Computed values

orthorhombic Ga4AlAs4Sb [Imm2], -3.6% uniaxial strain parallel to [001]
functional: PBEsol
energy relative to the unstrained structure: 6.638 meV atom⁻¹
axial stress under uniaxial loading (tensile positive): -2.320 GPa

dhcp copper, ε = +1.5% along [11-20], all other strain components zero
functional: PBE
remark: doubtful: it includes the strain energy of another functional's geometry
energy relative to the unstrained structure: -16.66 meV atom⁻¹

L12 Fe3Pt [Pm-3m], +1% uniaxial strain along [001]
functional: MEAM (force field)
energy relative to the unstrained structure: 0.322 meV atom⁻¹
axial stress under uniaxial loading (tensile positive): 0.841 GPa

trigonal calcium gallium aluminum arsenide (CaGaAl2As) [P3m1], ε = -3% along [0001], all other strain components zero
functional: PET-OMAD-S (machine-learned potential)
energy relative to the unstrained structure: 4.729 meV atom⁻¹
axial stress under uniaxial loading (tensile positive): -2.421 GPa

tetragonal barium zirconium tin oxide (Ba3ZrSn2O9) [P4/mmm], +1.2% biaxial strain parallel to (001)
functional: SevenNet-0 (machine-learned potential)
energy relative to the unstrained structure: 3.677 meV atom⁻¹
mean in-plane stress (negative in compression): 3.218 GPa

trigonal gallium aluminum nitride (Ga5AlN6) [P3m1], +2.4% biaxial strain in (0001), no Poisson relaxation
functional: GFN1-xTB (tight binding)
energy relative to the unstrained structure: 10.38 meV atom⁻¹
mean in-plane stress (negative in compression): 5.044 GPa

PtFeNi6 [Fm-3m], -1.5% biaxial strain in the (001) plane
functional: PET-OMat-S (machine-learned potential)
energy relative to the unstrained structure: 4.305 meV atom⁻¹
mean in-plane stress (negative in compression): -4.055 GPa

rhombohedral sodium tantalum niobium oxide (Na2TaNbO6) [R3], +1% biaxial strain parallel to (0001)
functional: SevenNet-l3i5 (machine-learned potential)
energy relative to the unstrained structure: 2.254 meV atom⁻¹
mean in-plane stress (negative in compression): 2.679 GPa

HgZnSe2 [P3m1], -2.4% uniaxial strain along [1-100]
functional: Stillinger-Weber (force field)
energy relative to the unstrained structure: 3.265 meV atom⁻¹
axial stress under uniaxial loading (tensile positive): -1.691 GPa

HfSSe [P3m1], +2% uniaxial strain along [11-20]
functional: PET-OMAD-S+D3(BJ) (machine-learned potential)
energy relative to the unstrained structure: 2.858 meV atom⁻¹
axial stress under uniaxial loading (tensile positive): 2.159 GPa

Pb2ZrTiO6 [P4mm], -2.4% biaxial strain in the (110) plane
functional: PET-MAD-S 1.6+D3(BJ) (machine-learned potential)
energy relative to the unstrained structure: 10.93 meV atom⁻¹
mean in-plane stress (negative in compression): -5.868 GPa

WMoN2 [Pmm2], +2% biaxial strain in the (001) plane
functional: PET-OMAD-S (machine-learned potential)
energy relative to the unstrained structure: 14.84 meV atom⁻¹
mean in-plane stress (negative in compression): 12.00 GPa

Pb11Bi [Pmm2], +0.8% uniaxial strain along [001]
functional: PBEsol
remark: doubtful: the k-mesh, or the interpolation on it, may be too coarse
energy relative to the unstrained structure: 0.399 meV atom⁻¹
axial stress under uniaxial loading (tensile positive): 0.495 GPa

monoclinic tin germanide (SnGe) [C2/m], +2.25% biaxial strain in (001), no Poisson relaxation
functional: r2SCAN
remark: doubtful: it includes the strain energy of another functional's geometry
energy relative to the unstrained structure: 2.027 meV atom⁻¹

α-gallium(III) nitride, -1.5% biaxial strain parallel to (0001)
functional: PBEsol
energy relative to the unstrained structure: 7.195 meV atom⁻¹
mean in-plane stress (negative in compression): -6.812 GPa

SiGe [P3m1], +2% uniaxial strain along [0001], other dimensions held
functional: Tersoff (force field)
energy relative to the unstrained structure: 4.530 meV atom⁻¹
axial stress under uniaxial loading (tensile positive): 3.369 GPa